amorphous InGaZnO4, O atom (bonded to 3 In and 1 Ga; 2.95 Å from the defect) at an O vacancy (charge 0; the missing O was bonded to 1 In and 3 Ga; nearest metals Ga at 1.8 Å, Ga at 2.3 Å, Ga at 2.3 Å, In at 2.4 Å and Ga at 3.6 Å)
functional: DFT (r2SCAN)
remark: not checked against measurements; a learned potential made the glass; it may ionize in a larger cell; with the core hole its sign may differ
initial-state chemical shift of the O 1s binding energy from its mean in the defect-free film: 0.43 eV
O 1s binding energy shift in the initial-state approximation, relative to the same atom without the defect: 0.34 eV